We ran r²SCAN on ordered Mg0.5Hg0.5S (P-4m2) and found that its harmonic mean of the directional hole effective masses is 0.422 m₀.
We ran r²SCAN on the silver aluminum selenide AgAlSe2 (P-4m2) and found that its lowest optical-branch frequency at the BZ center (negative for an imaginary mode) is 48.07 cm^-1 and its κph ∥ c at room temperature is 0.989 W/(m·K).
When ilmenite-type CaPbO3 is calculated with HSE06, the me* is 0.38 m₀.
When wurtzite-derived Mg2SbN3 (Cmc21) is calculated with r²SCAN, the G_Hill is 65.07 GPa, the VRH-averaged elastic modulus E is 166.8 GPa, the Poisson's ratio from the Hill-averaged bulk and shear moduli is 0.282, the polycrystalline P-wave velocity is 7.010 km/s and the transverse wave speed cT in a polycrystalline solid is 3.864 km/s.
When BaSrCu2As2 (P-3m1) is calculated with r²SCAN, the density ρ is 5.868 g cm⁻³, the mean nearest-neighbour (NN) spacing is 2.761 angstrom, the lattice parameter a is 4.290 angstrom, the c-axis lattice parameter is 8.910 angstrom and the mean distance d_avg of the 3 nearest atoms from the Cu site is 2.477 angstrom.
We ran LDA on ordered CoSi0.75Ge1.25 (P-43m) and found that its bulk modulus is 161 GPa.
We ran PBEsol+SOC on CsEuS2 (P63/mmc) and found that its near-Fermi-level density of states (DOS, window half-width ≈ 0.2 eV) is 1.040 states/eV per atom, its largest atomic spin magnetic moment is 6.160 μ_B and its largest magnitude of the atomic orbital moment μL is 0.853 μ_B.
We ran PET-OMat-S (machine-learned potential) on intermetallic Au4CuIn (C2/m) and found that its lowest optical-branch frequency at the BZ center (negative for an imaginary mode) is 46.02 cm^-1.
When ordered Na0.25K0.75Br (Cmmm) is calculated with PBEsol, the ε(0) is 6.
We ran PBEsol on Ca2H2O2ClBr (P3m1) and found that its formation enthalpy is -2.2 eV/atom.
We ran HSE06 on GaAg3 (P-6m2) and found that its theoretical energy gap is 0.0 eV.
When GaAlTe2 (P-6m2) is calculated with LDA (VWN), the theoretical minimum direct energy gap is 0.916 eV.
When TiAl2Si2 (P-3m1) is calculated with PBEsol, the C33 is 162.8 GPa, the C44 is 61.96 GPa, the ħω_p (directional average) is 2.051 eV, the basal-plane Drude plasma energy ħω_p is 2.326 eV, the ωp ∥ c is 1.343 eV and the mean ρ0 × λ over crystal directions is 47.05 10⁻¹⁶ Ω m².
When Au2GaBS4 (I-4) is calculated with WC, the theoretical minimum direct energy gap is 0.600 eV.
When intermetallic TiRhCu4 (F-43m) is calculated with HSE06, the formation enthalpy is -0.1 eV/atom.
When ordered Ta0.5Nb0.5As2 (Cm) is calculated with PBEsol, the lowest optical-branch frequency at the BZ center (negative for an imaginary mode) is 128.1 cm^-1.
When GaB2N2P (I-4m2) is calculated with vdW-DF2, the bulk modulus is 179 GPa.
We ran LDA on ordered In0.5Ga0.5N (R-3m) (P = 6 GPa) and found that its volume is 10 Å^3/atom.
When AgBi3Se6 (P-1) is calculated with MACE-MPA-0 (machine-learned potential), the bulk modulus is 33 GPa.
When the strontium selenide SrSe2 (C2/m) is calculated with PBEsol (remark: doubtful: the k-mesh, or the interpolation on it, may be too coarse; without LO-TO splitting), the ω_max(Γ) is 169 cm^-1.
When In4GeSb2S (I-42m) is calculated with r²SCAN, the density ρ is 5.321 g cm⁻³, the mean nearest-neighbour (NN) spacing is 2.689 angstrom, the lattice parameter a is 6.308 angstrom, the c-axis lattice parameter is 12.67 angstrom and the mean distance d_avg of the 4 nearest atoms from the S site is 2.696 angstrom.
We ran r²SCAN on SrCoF6 (R-3m) (+2.25% uniaxial strain along [1-100], other dimensions held) and found that its mean nearest-neighbour (NN) spacing is 1.950 angstrom, its smallest first-neighbour distance of fluorine is 1.847 angstrom and its longest F bond length in the first coordination shell is 1.850 angstrom.
We ran PET-MAD-S 1.6 (machine-learned potential) on LaAuGa2 (R-3m) (-1.5% biaxial strain in the (0001) plane) and found that its strain energy is 5.936 meV/atom and its average in-plane stress (σxx + σyy)/2 (tensile > 0) is -2.963 GPa.
We ran LDA on In2B2P3Sb (R3m) and found that its formation enthalpy is 0.1 eV/atom.